{"compound": "bare Mo(110) slab", "system": "surface Mo atom (bonded to 10 Mo, and to Cl and Ta of the adsorbate; level with the adsorbate-free surface's top heavy atom; one of 2 alike) beside intact adsorbed TaCl5, coverage 0.89 × 10¹⁴ cm⁻²", "method": "PBEsol ΔSCF on r2SCAN+rVV10 geometries", "remark": "its lab check passed, but had no case like this; at best metastable, as a reacted form is lower", "core-level Mo 3d5/2 binding energy (from the Fermi level, calibrated to one measured line) [eV]": 227.54, "core-level Mo 3d5/2 binding-energy shift (relative to the substrate's own line) [eV]": -0.36}